Simulation summary

solid Zr(C9H19O4Si2)2(OSiMe3)2 (C9H19O4Si2 has SMILES C[Si](C)(C)OC(=O)C=C([O-])O[Si](C)(C)C), molecular crystal, space group C2/c, 2 formula units per primitive cell / PBE0-D4//rev-vdW-DF2 (remark: the same calculation in rev-vdW-DF2 missed its lab check on differences between like compounds; melting and decomposition are ignored; this method overstates metal-organics' vapor pressures, on average over tenfold; the volume may be wrong, to judge by measurements) / decimal logarithm of the saturated vapour pressure in Pa at 25 °C: -3.6 / decimal logarithm of the saturated vapour pressure in Pa at 75 °C: 0.2 / decimal logarithm of the saturated vapour pressure in Pa at 125 °C: 3.0 / decimal logarithm of the saturated vapour pressure in Pa at 175 °C: 5.2 / temperature at which the vapour pressure of the solid reaches 1 Torr: 381 K
solid Ga(Me)3, molecular crystal, space group C2/c, 8 formula units per primitive cell / PBE0-D4//rev-vdW-DF2 (remark: the same calculation in rev-vdW-DF2 missed its lab check on differences between like compounds; melting and decomposition are ignored; this method overstates metal-organics' vapor pressures, on average over tenfold; a very soft mode may overstate the entropy and pressure) / decimal logarithm of the saturated vapour pressure in Pa at -125 °C: -4.2 / decimal logarithm of the saturated vapour pressure in Pa at -75 °C: 0.5 / decimal logarithm of the saturated vapour pressure in Pa at -25 °C: 3.3 / decimal logarithm of the saturated vapour pressure in Pa at 25 °C: 5.1 / temperature at which the vapour pressure of the solid reaches 1 Torr: 225 K
TiBr4(s), molecular crystal, space group Pa-3, 8 formula units per primitive cell / rev-vdW-DF2 (remark: this method missed its lab check on differences between like compounds; melting and decomposition are ignored; this functional's sublimation energies depend on the pseudopotentials) / decimal logarithm of the saturated vapour pressure in Pa at -50 °C: -0.5 / decimal logarithm of the saturated vapour pressure in Pa at 0 °C: 2.1 / decimal logarithm of the saturated vapour pressure in Pa at 25 °C: 3.1 / decimal logarithm of the saturated vapour pressure in Pa at 50 °C: 3.9 / temperature at which the vapour pressure of the solid reaches 1 Torr: 274 K
solid BiI3, layered structure, space group R-3, 2 formula units per primitive cell / r²SCAN+rVV10//rev-vdW-DF2 (remark: the same calculation in rev-vdW-DF2 missed its lab check on differences between like compounds; melting and decomposition are ignored) / decimal logarithm of the saturated vapour pressure in Pa at 25 °C: -10.5 / decimal logarithm of the saturated vapour pressure in Pa at 300 °C: 1.6 / decimal logarithm of the saturated vapour pressure in Pa at 350 °C: 2.6 / decimal logarithm of the saturated vapour pressure in Pa at 400 °C: 3.4 / temperature at which the vapour pressure of the solid reaches 1 Torr: 600 K
solid C8H18Cl4Si2 (SMILES CC(C)(C)[Si](Cl)(Cl)[Si](Cl)(Cl)C(C)(C)C), molecular solid, P-1, 1 f.u. per primitive cell / r²SCAN-D4//rev-vdW-DF2 (remark: the same calculation in rev-vdW-DF2 missed its lab check on differences between like compounds; melting and decomposition are ignored) / decimal logarithm of the saturated vapour pressure in Pa at 25 °C: 2.0 / decimal logarithm of the saturated vapour pressure in Pa at 50 °C: 3.1 / decimal logarithm of the saturated vapour pressure in Pa at 100 °C: 4.8 / decimal logarithm of the saturated vapour pressure in Pa at 150 °C: 6.1 / temperature at which the vapour pressure of the solid reaches 1 Torr: 300 K
solid In(iPr-amd)2Cl, C2/c phase, molecular solid, 2 formula units in each primitive cell / rev-vdW-DF2 (remark: this method missed its lab check on differences between like compounds; melting and decomposition are ignored; this method overstates metal-organics' vapor pressures, on average over tenfold; this functional's sublimation energies depend on the pseudopotentials) / decimal logarithm of the saturated vapour pressure in Pa at 25 °C: -5.9 / decimal logarithm of the saturated vapour pressure in Pa at 125 °C: 0.3 / decimal logarithm of the saturated vapour pressure in Pa at 175 °C: 2.3 / decimal logarithm of the saturated vapour pressure in Pa at 225 °C: 3.9 / temperature at which the vapour pressure of the solid reaches 1 Torr: 443 K
solid Zr2(C6H18N4Si)2(NMe2)4 (C6H18N4Si has SMILES CN(C)[Si]([N-2])(N(C)C)N(C)C), C2/c phase, molecular solid, 2 formula units in each primitive cell / r²SCAN-D4//rev-vdW-DF2 (remark: the same calculation in rev-vdW-DF2 missed its lab check on differences between like compounds; melting and decomposition are ignored; this method overstates metal-organics' vapor pressures, on average over tenfold) / decimal logarithm of the saturated vapour pressure in Pa at 25 °C: -6.5 / decimal logarithm of the saturated vapour pressure in Pa at 175 °C: 2.3 / decimal logarithm of the saturated vapour pressure in Pa at 225 °C: 4.0 / decimal logarithm of the saturated vapour pressure in Pa at 275 °C: 5.5 / temperature at which the vapour pressure of the solid reaches 1 Torr: 443 K
solid W(C8H10)(CO)3 (C8H10 has SMILES Cc1cccc(C)c1), hypothetical molecular crystal, P21/m, primitive cell containing 2 f.u., structure prototype: the Cr analog / r²SCAN+rVV10//rev-vdW-DF2 (remark: the same calculation in rev-vdW-DF2 missed its lab check on differences between like compounds; melting and decomposition are ignored) / decimal logarithm of the saturated vapour pressure in Pa at 25 °C: -4.4 / decimal logarithm of the saturated vapour pressure in Pa at 100 °C: -0.3 / decimal logarithm of the saturated vapour pressure in Pa at 150 °C: 1.6 / decimal logarithm of the saturated vapour pressure in Pa at 200 °C: 3.0 / temperature at which the vapour pressure of the solid reaches 1 Torr: 441 K
solid Co(acac)3, molecular crystal, space group P21/c, 4 formula units per primitive cell / r²SCAN-D4//rev-vdW-DF2 (remark: the same calculation in rev-vdW-DF2 missed its lab check on differences between like compounds; melting and decomposition are ignored; this method overstates metal-organics' vapor pressures, on average over tenfold) / decimal logarithm of the saturated vapour pressure in Pa at 25 °C: -3.3 / decimal logarithm of the saturated vapour pressure in Pa at 100 °C: 1.2 / decimal logarithm of the saturated vapour pressure in Pa at 150 °C: 3.3 / decimal logarithm of the saturated vapour pressure in Pa at 200 °C: 4.9 / temperature at which the vapour pressure of the solid reaches 1 Torr: 393 K
AsI3(s), R-3 phase, molecular solid, 2 formula units in each primitive cell / PBE0-D4//rev-vdW-DF2 (remark: the same calculation in rev-vdW-DF2 missed its lab check on differences between like compounds; melting and decomposition are ignored; the crystal's bond lengths may be wrong, to judge by measurements; the molecule's bonding changes as it leaves the crystal; the crystal's vibrations may need more k-points) / decimal logarithm of the saturated vapour pressure in Pa at 25 °C: -2.6 / decimal logarithm of the saturated vapour pressure in Pa at 150 °C: 2.5 / decimal logarithm of the saturated vapour pressure in Pa at 200 °C: 3.7 / decimal logarithm of the saturated vapour pressure in Pa at 250 °C: 4.7 / temperature at which the vapour pressure of the solid reaches 1 Torr: 411 K
solid In2(tmeda)(Me)6, hypothetical molecular crystal, P21/c, primitive cell containing 2 f.u., structure prototype: the Ga analog / PBE0-D4//rev-vdW-DF2 (remark: the same calculation in rev-vdW-DF2 missed its lab check on differences between like compounds; melting and decomposition are ignored; this method overstates metal-organics' vapor pressures, on average over tenfold; the real compound may be bridged, and far less volatile; a very soft mode may overstate the entropy and pressure) / decimal logarithm of the saturated vapour pressure in Pa at 25 °C: 1.3 / decimal logarithm of the saturated vapour pressure in Pa at 75 °C: 3.9 / decimal logarithm of the saturated vapour pressure in Pa at 125 °C: 5.8 / temperature at which the vapour pressure of the solid reaches 1 Torr: 312 K
solid CCl3F3Si (SMILES FC(F)(F)[Si](Cl)(Cl)Cl), C2/m phase, molecular solid, 2 formula units in each primitive cell / rev-vdW-DF2 (remark: this method missed its lab check on differences between like compounds; melting and decomposition are ignored; this functional's sublimation energies depend on the pseudopotentials) / decimal logarithm of the saturated vapour pressure in Pa at -125 °C: -2.3 / decimal logarithm of the saturated vapour pressure in Pa at -75 °C: 1.9 / decimal logarithm of the saturated vapour pressure in Pa at -25 °C: 4.3 / decimal logarithm of the saturated vapour pressure in Pa at 25 °C: 5.9 / temperature at which the vapour pressure of the solid reaches 1 Torr: 202 K
Yb(C5H5)3(s), molecular solid, SG P212121, 4 f.u./primitive cell / rev-vdW-DF2 (remark: this method missed its lab check on differences between like compounds; melting and decomposition are ignored; this method overstates metal-organics' vapor pressures, on average over tenfold; this functional's sublimation energies depend on the pseudopotentials) / decimal logarithm of the saturated vapour pressure in Pa at 25 °C: -4.6 / decimal logarithm of the saturated vapour pressure in Pa at 125 °C: 0.4 / decimal logarithm of the saturated vapour pressure in Pa at 175 °C: 2.1 / decimal logarithm of the saturated vapour pressure in Pa at 225 °C: 3.4 / temperature at which the vapour pressure of the solid reaches 1 Torr: 449 K
solid Si6Cl12 (SMILES Cl[Si]1(Cl)[Si](Cl)(Cl)[Si](Cl)(Cl)[Si](Cl)(Cl)[Si](Cl)(Cl)[Si]1(Cl)Cl), C2/c phase, molecular solid, 2 formula units in each primitive cell / rev-vdW-DF2 (remark: this method missed its lab check on differences between like compounds; melting and decomposition are ignored; this functional's sublimation energies depend on the pseudopotentials) / decimal logarithm of the saturated vapour pressure in Pa at 25 °C: -2.9 / decimal logarithm of the saturated vapour pressure in Pa at 75 °C: -0.2 / decimal logarithm of the saturated vapour pressure in Pa at 125 °C: 1.8 / decimal logarithm of the saturated vapour pressure in Pa at 175 °C: 3.3 / temperature at which the vapour pressure of the solid reaches 1 Torr: 409 K
solid Ga2(OSiMe3)2Cl4, hypothetical molecular crystal, P21/c, primitive cell containing 2 f.u., structure prototype: the Al analog / PBE0-D4//rev-vdW-DF2 (remark: the same calculation in rev-vdW-DF2 missed its lab check on differences between like compounds; melting and decomposition are ignored; this method overstates metal-organics' vapor pressures, on average over tenfold) / decimal logarithm of the saturated vapour pressure in Pa at 25 °C: -1.0 / decimal logarithm of the saturated vapour pressure in Pa at 75 °C: 1.6 / decimal logarithm of the saturated vapour pressure in Pa at 125 °C: 3.6 / temperature at which the vapour pressure of the solid reaches 1 Torr: 360 K
solid Ga2(C8H18As)2(Et)4 (C8H18As has SMILES CC(C)(C)[As-]C(C)(C)C), hypothetical molecular crystal, P2/c, primitive cell containing 2 f.u., structure prototype: the In analog / r²SCAN-D4//rev-vdW-DF2 (remark: the same calculation in rev-vdW-DF2 missed its lab check on differences between like compounds; melting and decomposition are ignored; this method overstates metal-organics' vapor pressures, on average over tenfold) / decimal logarithm of the saturated vapour pressure in Pa at 25 °C: -4.9 / decimal logarithm of the saturated vapour pressure in Pa at 150 °C: 1.9 / decimal logarithm of the saturated vapour pressure in Pa at 200 °C: 3.6 / decimal logarithm of the saturated vapour pressure in Pa at 250 °C: 5.0 / temperature at which the vapour pressure of the solid reaches 1 Torr: 429 K
solid Ga(C3H9As)Cl3 (C3H9As has SMILES C[As](C)C), molecular crystal, space group P21/m, 2 formula units per primitive cell / r²SCAN-D4//rev-vdW-DF2 (remark: the same calculation in rev-vdW-DF2 missed its lab check on differences between like compounds; melting and decomposition are ignored; this method overstates metal-organics' vapor pressures, on average over tenfold) / decimal logarithm of the saturated vapour pressure in Pa at 25 °C: -2.6 / decimal logarithm of the saturated vapour pressure in Pa at 100 °C: 1.2 / decimal logarithm of the saturated vapour pressure in Pa at 150 °C: 3.0 / decimal logarithm of the saturated vapour pressure in Pa at 200 °C: 4.3 / temperature at which the vapour pressure of the solid reaches 1 Torr: 398 K
ZrF4(s), framework structure, space group P42/m, 8 formula units per primitive cell / PBE0-D4//rev-vdW-DF2 (remark: the same calculation in rev-vdW-DF2 missed its lab check on differences between like compounds; melting and decomposition are ignored) / decimal logarithm of the saturated vapour pressure in Pa at 25 °C: -19.2 / decimal logarithm of the saturated vapour pressure in Pa at 400 °C: 0.3 / decimal logarithm of the saturated vapour pressure in Pa at 450 °C: 1.4 / decimal logarithm of the saturated vapour pressure in Pa at 500 °C: 2.3 / temperature at which the vapour pressure of the solid reaches 1 Torr: 763 K
solid Sn(PMe3)2Cl4, P21/c phase, molecular solid, 2 formula units in each primitive cell / r²SCAN+rVV10//rev-vdW-DF2 (remark: the same calculation in rev-vdW-DF2 missed its lab check on differences between like compounds; melting and decomposition are ignored; a very soft mode may overstate the entropy and pressure) / decimal logarithm of the saturated vapour pressure in Pa at 25 °C: -9.1 / decimal logarithm of the saturated vapour pressure in Pa at 200 °C: 0.6 / decimal logarithm of the saturated vapour pressure in Pa at 250 °C: 2.2 / decimal logarithm of the saturated vapour pressure in Pa at 300 °C: 3.5 / temperature at which the vapour pressure of the solid reaches 1 Torr: 520 K
solid Zn(tmeda)(C8H4F3O2S)2 (C8H4F3O2S has SMILES O=C(C=C([O-])C(F)(F)F)c1cccs1), P21/c phase, molecular solid, 4 formula units in each primitive cell / rev-vdW-DF2 (remark: this method missed its lab check on differences between like compounds; melting and decomposition are ignored; this method overstates metal-organics' vapor pressures, on average over tenfold; a very soft mode may overstate the entropy and pressure; this functional's sublimation energies depend on the pseudopotentials) / decimal logarithm of the saturated vapour pressure in Pa at 25 °C: -7.2 / decimal logarithm of the saturated vapour pressure in Pa at 150 °C: 0.6 / decimal logarithm of the saturated vapour pressure in Pa at 200 °C: 2.5 / decimal logarithm of the saturated vapour pressure in Pa at 250 °C: 4.1 / temperature at which the vapour pressure of the solid reaches 1 Torr: 462 K
HgBr2(s), molecular crystal, space group Cmc21, 2 formula units per primitive cell / r²SCAN+rVV10//rev-vdW-DF2 (remark: the same calculation in rev-vdW-DF2 missed its lab check on differences between like compounds; melting and decomposition are ignored) / decimal logarithm of the saturated vapour pressure in Pa at 25 °C: -2.7 / decimal logarithm of the saturated vapour pressure in Pa at 75 °C: -0.5 / decimal logarithm of the saturated vapour pressure in Pa at 125 °C: 1.2 / decimal logarithm of the saturated vapour pressure in Pa at 175 °C: 2.4 / temperature at which the vapour pressure of the solid reaches 1 Torr: 435 K
solid W(C4H6F3O)4O (C4H6F3O has SMILES CC(C)([O-])C(F)(F)F), C2/c phase, molecular solid, 2 formula units in each primitive cell / PBE0-D4//rev-vdW-DF2 (remark: the same calculation in rev-vdW-DF2 missed its lab check on differences between like compounds; melting and decomposition are ignored; this method overstates metal-organics' vapor pressures, on average over tenfold; a very soft mode may overstate the entropy and pressure) / decimal logarithm of the saturated vapour pressure in Pa at 25 °C: -0.2 / decimal logarithm of the saturated vapour pressure in Pa at 100 °C: 3.3 / decimal logarithm of the saturated vapour pressure in Pa at 150 °C: 5.0 / decimal logarithm of the saturated vapour pressure in Pa at 200 °C: 6.3 / temperature at which the vapour pressure of the solid reaches 1 Torr: 343 K
solid Zn2(C10H24N3O)2(Et)2 (C10H24N3O has SMILES CN(C)CC([O-])(CN(C)C)CN(C)C), molecular solid, P-1, 1 f.u. per primitive cell / r²SCAN-D4//rev-vdW-DF2 (remark: the same calculation in rev-vdW-DF2 missed its lab check on differences between like compounds; melting and decomposition are ignored; this method overstates metal-organics' vapor pressures, on average over tenfold) / decimal logarithm of the saturated vapour pressure in Pa at 25 °C: -4.3 / decimal logarithm of the saturated vapour pressure in Pa at 100 °C: 0.2 / decimal logarithm of the saturated vapour pressure in Pa at 150 °C: 2.3 / decimal logarithm of the saturated vapour pressure in Pa at 200 °C: 4.0 / temperature at which the vapour pressure of the solid reaches 1 Torr: 419 K
Ta2Cl10(s), C2/m phase, molecular solid, 3 formula units in each primitive cell / r²SCAN-D4//rev-vdW-DF2 (remark: the same calculation in rev-vdW-DF2 missed its lab check on differences between like compounds; melting and decomposition are ignored) / decimal logarithm of the saturated vapour pressure in Pa at 25 °C: 3.1 / decimal logarithm of the saturated vapour pressure in Pa at 75 °C: 4.8 / decimal logarithm of the saturated vapour pressure in Pa at 125 °C: 6.1 / temperature at which the vapour pressure of the solid reaches 1 Torr: 275 K